trigonal CsRuIO6 (P312, No. 149) | DFT-r2SCAN | Ru local moment: 1.15 Bohr magnetons | O local moment: 0.07 Bohr magnetons
tetragonal MnFeRh4Ga2 (P4/mmm, No. 123) | DFT-r2SCAN | Mn local moment: 3.86 Bohr magnetons | Fe local moment: 3.40 Bohr magnetons | Rh local moment: 0.51 Bohr magnetons
CuFeAlO4 (P4122) | r2SCAN+U | Cu local moment: -0.71 Bohr magnetons | Fe local moment: 3.98 Bohr magnetons
C15H15CuN2O6P (P-1) | r2SCAN+rVV10 | Cu local moment: 0.68 Bohr magnetons
monoclinic RbPuF5 (C2/c, No. 15) | DFT-r2SCAN | Pu local moment: 3.45 Bohr magnetons
monoclinic K2Pu2SnS6 (C2/m, No. 12) | r2SCAN+rVV10 | Pu local moment: 4.70 Bohr magnetons | Sn local moment: 0.04 Bohr magnetons
orthorhombic TiV3Ru4 (Pmmm, No. 47) | DFT-r2SCAN | Ti local moment: 0.05 Bohr magnetons
rhombohedral ordered BaMg1.5Zn0.5 (R-3m, No. 166) | DFT-r2SCAN | Ba local moment: 0.05 Bohr magnetons | Zn local moment: 0.05 Bohr magnetons
monoclinic Cs2Na2NpSe4 (C2/m, No. 12) | r2SCAN+rVV10 | Np local moment: 3.10 Bohr magnetons
orthorhombic Co2Pd2Pt (Immm, No. 71) | DFT-r2SCAN | Co local moment: 2.23 Bohr magnetons | Pd local moment: 0.32 Bohr magnetons | Pt local moment: 0.40 Bohr magnetons
Na2MnTi2Se6 (C2/m) | DFT-r2SCAN | Mn local moment: 4.28 Bohr magnetons | Ti local moment: 0.18 Bohr magnetons
triclinic Tl2RhNp3O12 (P1, No. 1) | r2SCAN+U | Rh local moment: 0.49 Bohr magnetons